First-principles data

Crystal; System; Functional; Remark; Result
tBuOH adsorbed on fluorinated monoclinic HfO2(-111), with 18.3 F per nm²; coverage 0.76 per nm², intact; RPBE-D3//r2SCAN+rVV10; "not checked against measurements; the surface is metastable, as it has a lower form; a bond of the surface opens"; Ead (negative values indicate attraction to the surface) -0.94 eV
amorphous InGaZnO4; "O atom (bonded to 1 In, 2 Ga and 1 Zn; 2.36 Å from the defect) at interstitial H (charge +1; as a hydroxyl; nearest metals In at 2.3 Å, Ga at 2.4 Å, In at 2.5 Å, Ga at 2.6 Å and Ga at 2.9 Å)"; HSE06 on r2SCAN geometries; "such values missed their lab check; a learned potential made the glass; the sign means little, as η is near 1"; ¹⁷O C_Q 2.38 MHz
amorphous In-Ga-Zn oxide (In:Ga:Zn = 2:3:1); "O atom (bonded to 1 In and 2 Ga; 2.56 Å from the defect) at interstitial H (charge +1; as a hydroxyl; nearest metals Ga at 2.4 Å, In at 2.6 Å, In at 2.9 Å, Zn at 3.0 Å and Ga at 3.1 Å)"; DFT-r2SCAN; "such values missed their lab check; a learned potential made the glass; includes a lasting rearrangement of the glass"; "¹⁷O C_Q 5.23 MHz; η (EFG) 0.23"
FSG dielectric (SiOF) with [F] = 7 at.% (Si36F8O68); reaction Si-F + H2 → Si-H + HF of one molecule with one Si-F bond, avg. over 3 typical bond sites; PBE0-D3(BJ) on r2SCAN+rVV10 geometries; "barely checked against measurements; the glass is a bond-switching model; probably about 0.2 eV too low, to judge by coupled cluster on molecules"; "TS energy (relative to the isolated molecule and bare glass) 2.57 eV; E_act with respect to the molecule's most favorable state next to the bond 2.69 eV"
AlN(10-10) fully covered with Al–NH2 and N–H groups (one adsorbate per top-layer Al or N); band of the umbrella of CH3 bonded to N (3 modes per cell) at the reacting site after the step N-H* + Hf(NEtMe)4 → N-Hf(NEtMe)3* + HNEtMe, 0.9 nm² per periodic cell; rev-vdW-DF2; "not checked against measurements; the product may have lower forms"; surface-normal component of the infrared intensity per cell 0.1 km/mol
oxygen vacancy in amorphous Ga–Zn–O (Ga:Zn = 1:1); EF at CBM, ½O2 as reference state, 162-atom structure no. 2; DD-PBE0; "a learned potential made the glass; not checked against measurements; corrected for the glass's own relaxation"; E_form,min + E_mig (long-range), charge +2 5.67 eV
α-quartz SiO2(0001) with 9.7 geminal silanols per nm²; ordered monolayer of the silanetriol C11H26O4Si (O-H* + R-Si(OH)3 → O-Si(OH)2R* + H2O, R = 11-hydroxyundecyl), 3.25 molecules per nm², 2 per cell; BEEF-vdW on rev-vdW-DF2 geometries; "not checked against measurements; the silanes aren't cross-linked; includes a rearrangement of the surface"; average reaction energy per adsorbate (uncoated surface and gas as reference, negative = favourable) -0.94 eV
Ag solute at the fcc Cu Σ3 (112)[1-10] STGB; solute coverage of 1.6 nm⁻²; RPBE; the same calculation in r2SCAN missed its lab check; solute segregation energy from its most stable site in bulk Cu to the most favourable segregation site (negative for exothermic segregation) -0.23 eV
hydrogenated amorphous silicon carbonitride (SiCN:H) with 21% H (modelled as Si46N32C26H28); one triplet O2 molecule, at one cell's bottleneck, in a ring of 9 Si, 4 C and 5 N atoms, centred 1.37 Å from the nearest atom of the undisturbed glass, closest contact O to H 1.74 Å; rev-vdW-DF2 on r2SCAN+rVV10 geometries; "not checked against measurements; the glass is a bond-switching model; the search can miss sites where the gas takes an electron or reacts; for the intact gas, which may also react with the glass; another electronic state may be lower"; "permeation activation energy EP (maximum along the most favorable pathway through the glass, measured from the free gas) 1.91 eV; percolation barrier for diffusion through the glass, measured from the deepest site 1.95 eV"
bare Mo(110) slab; "MoO2Cl2 adsorbed on a full inhibitor layer of chlorotrimethylsilane (bound by SiMe3Cl → SiC3H9* + Cl*; 2.0 per nm²), less one molecule per cell,, in-plane cell area 1.54 nm²"; transition-state theory on r2SCAN+rVV10; "not checked against measurements; with estimated vibrations"; "Ea(molecular desorption, 400 °C) in the Arrhenius rate law 5.35 eV; lg(A/s⁻¹) for desorption of the undissociated molecule, T = 400 °C 18.2; base-10 logarithm of the rate constant for desorption of the intact molecule in s⁻¹ at 250 °C -33.4; base-10 logarithm of the rate constant for desorption of the intact molecule in s⁻¹ at 400 °C -21.9; base-10 logarithm of the rate constant for desorption of the intact molecule in s⁻¹ at 550 °C -14.6"
thermal ALD of Rh on Rh(111) using sequential pulses of Rh(hfac)(CO)2, O2 and NH3; doses: 10 Pa for 2 s then 100 Pa for 10 s then 100 Pa for 10 s, with 5 s purges, hfac: hexafluoroacetylacetonate; a mean-field microkinetic model on r2SCAN+rVV10//rev-vdW-DF2 (worse than guessing on published processes); "this model missed its lab check; the model has no sink for the precursor's carbon, so any that stays limits growth; the slab's lower magnetic state isn't used; no growth of Rh, with solid C favoured; that may be false, as this functional puts deposition too far uphill; not yet steady"; net Rh atom uptake per ALD cycle at 200 °C 0.011 atoms/nm²
the gas-phase protolysis WH2Cp2 + N2H4 → WH(NH2NH)Cp2 + H2; -; transition-state theory with Eckart tunneling on PW6B95-D3(BJ)//ωB97X-D3(BJ); the same calculation in ωB97M-V missed its lab check on rates; "log10 k_HPL at 100 °C (k in cm³/molecule/s) -49.7; log10 k_HPL at 200 °C (k in cm³/molecule/s) -42.1; log10 k_HPL at 300 °C (k in cm³/molecule/s) -37.2; log10 k_HPL at 400 °C (k in cm³/molecule/s) -33.7"